According to HSE06, ZrAlC2 (P4/mmm) has a density of states within about 0.2 eV of the Fermi energy of 0.526 states/eV per atom, an average band velocity magnitude at EF of 4.764 10⁵ m/s, a shear modulus (VRH average) of 92.52 GPa, a VRH-averaged elastic modulus E of 238.9 GPa, an elastic stiffness c11 of 357.5 GPa and an elastic stiffness c12 of 155.9 GPa.
According to r²SCAN, ordered Si0.5Sn0.5 (Cm) (at p = 1.5 GPa) has a density of states within about 0.2 eV of the Fermi energy of 0.032 states/eV per atom.
At the PBEsol+SOC level, VMnIrNi (Pmmm) (+1% uniaxial strain parallel to [100]) (remark: doubtful) shows a density of states within about 0.2 eV of the Fermi energy of 0.968 states/eV per atom, a largest local spin magnetic moment μ_spin of 2.506 μ_B and a maximum magnitude of the site-projected orbital moment of 0.032 μ_B.
At the r²SCAN level, MoPt2Cu (Pmmm) shows a density of states within about 0.2 eV of the Fermi energy of 0.703 states/eV per atom, an average band velocity magnitude at EF of 4.651 10⁵ m/s, a free-carrier plasma energy averaged over all directions of 6.024 eV and an orientation-averaged ρλ product of 8.073 10⁻¹⁶ Ω m².
At the HSE06 level, NbAsP (P4/nmm) (lattice fixed to that of HfAsP) shows a density of states within about 0.2 eV of the Fermi energy of 0.337 states/eV per atom.
According to optB88-vdW, TaMo3 (P2/m) has a density of states within about 0.2 eV of the Fermi energy of 0.479 states/eV per atom and an average band velocity magnitude at EF of 7.072 10⁵ m/s.
According to AM05, IrCu3 (Pmmm) has a density of states within about 0.2 eV of the Fermi energy of 0.721 states/eV per atom, an average band velocity magnitude at EF of 4.365 10⁵ m/s, a shear modulus (VRH average) of 64.35 GPa, a VRH-averaged elastic modulus E of 174.8 GPa, an isotropic Poisson ratio (VRH) of 0.359 and an isotropic aggregate VP of 4.730 km s⁻¹.
At the r2SCAN+rVV10 level, TaSn2S2Se4 (P3m1) shows a density of states within about 0.2 eV of the Fermi energy of 0.266 states/eV per atom, a shear modulus (VRH average) of 22.88 GPa, a VRH-averaged elastic modulus E of 56.91 GPa, an elastic stiffness c11 of 129.9 GPa, an elastic stiffness c12 of 35.55 GPa and an elastic stiffness c13 of 11.34 GPa.
At the PBEsol level, RhPdO2 (R-3m) (-3% uniaxial strain along [11-20], other dimensions held) shows a density of states within about 0.2 eV of the Fermi energy of 0.156 states/eV per atom, an average band velocity magnitude at EF of 5.575 10⁵ m/s, a strain energy of 8.110 meV/atom and a σ (uniaxial, tension positive) of -7.608 GPa.
According to r²SCAN, RbNaHgF6 (P312) (lattice fixed to that of CsNaHgF6) has a density of states within about 0.2 eV of the Fermi energy of 1.233 states/eV per atom.
According to rVV10, ZrVSe2Te2 (P3m1) has a density of states within about 0.2 eV of the Fermi energy of 0.591 states/eV per atom, a near-EF spin polarization of 61.75 %, a shear modulus (VRH average) of 15.09 GPa, a VRH-averaged elastic modulus E of 39.16 GPa, an elastic stiffness c11 of 65.43 GPa and an elastic stiffness c12 of 32.29 GPa.
According to r2SCAN+rVV10, SrHfPt2 (P4/mmm) has a density of states within about 0.2 eV of the Fermi energy of 0.519 states/eV per atom and an average band velocity magnitude at EF of 5.375 10⁵ m/s.